DFT results

Compound & Space group & Case & Theory & Average Sb 3d5/2 screening shift [eV] \\
\hline
In2BaSb4 & #62 & element: Sb & DFT-r2SCAN & 0.20 \\